[HSE12s] (010) La2NiSb surface [Pnma, orthorhombic], slab thickness = 11.2 Å (remark: doubtful: it includes the strain energy of another functional's geometry): E_surf = 1.04 J/m²
[DFT (r2SCAN)] (0001) RuRh3 surface [P6_3/mmc, hexagonal], slab thickness = 8.6 Å: E_surf = 2.33 J/m²